DFT results

compound & symmetry & case & theory & remark & equilibrium activation energy for diffusion by the Mo vacancy mechanism, relative to its most stable site (Mo-rich limit) [eV] & equilibrium activation energy Q for diffusion via Mo vacancies in the N-rich limit, measured from its lowest-energy site [eV] \\
\hline
orthorhombic MoN (molybdenum mononitride) & Pnma & platinum impurity atoms dissolved, element-rich limits at μ_i = μ_i(pure element) or where a vacancy formation energy reaches zero, other compounds neglected & DFT-r2SCAN & this method missed its lab check; the perfect host can distort, which makes this less sure; this route is in doubt & 2.99 & 1.97 \\